First-principles data

Crystal & Space group & System & Functional & Result \\
\hline
Y$_{5}$Cu$_{2}$Sn & I4/mcm, #140 & 119Sn Mössbauer parameters & r2SCAN meta-GGA & chemical isomer shift of tin relative to SnO$_{2}$ or CaSnO$_{3}$ 1.70 mm/s; ΔE$_{Q}$(Sn) 0.31 mm/s; principal component of the electric field gradient at the tin site -3.78 ×10²¹ V/m²; electric field gradient asymmetry η at the tin nucleus 0.00 \\
HfRuRhSn & I$\bar{4}$m2, #119 & 119Sn Mössbauer parameters & r2SCAN meta-GGA & chemical isomer shift of tin relative to SnO$_{2}$ or CaSnO$_{3}$ 1.28 mm/s; ΔE$_{Q}$(Sn) -0.08 mm/s; principal component of the electric field gradient at the tin site 0.97 ×10²¹ V/m²; electric field gradient asymmetry η at the tin nucleus 0.00 \\
Ba$_{5}$Pd$_{2}$Sn & I4/mcm, #140 & 119Sn Mössbauer parameters & r2SCAN meta-GGA & chemical isomer shift of tin relative to SnO$_{2}$ or CaSnO$_{3}$ 1.93 mm/s; ΔE$_{Q}$(Sn) 0.06 mm/s; principal component of the electric field gradient at the tin site -0.74 ×10²¹ V/m²; electric field gradient asymmetry η at the tin nucleus 0.00 \\
Ba$_{6}$SnO$_{2}$ & C2/m, #12 & 119Sn Mössbauer parameters & r²SCAN+rVV10 & chemical isomer shift of tin relative to SnO$_{2}$ or CaSnO$_{3}$ 1.98 mm/s; ΔE$_{Q}$(Sn) 0.49 mm/s; principal component of the electric field gradient at the tin site -5.56 ×10²¹ V/m²; electric field gradient asymmetry η at the tin nucleus 0.59 \\
Rh2NiSn & Fm-3m & 119Sn Mössbauer spectrum & r2SCAN meta-GGA & chemical isomer shift of tin relative to SnO$_{2}$ or CaSnO$_{3}$ 1.32 mm/s; electric field gradient asymmetry η at the tin nucleus 0.00 \\
Sr$_{5}$Pd$_{2}$Sn & I4/mcm, #140 & 119Sn Mössbauer parameters & r2SCAN meta-GGA & chemical isomer shift of tin relative to SnO$_{2}$ or CaSnO$_{3}$ 1.92 mm/s; ΔE$_{Q}$(Sn) -0.10 mm/s; principal component of the electric field gradient at the tin site 1.23 ×10²¹ V/m²; electric field gradient asymmetry η at the tin nucleus 0.00 \\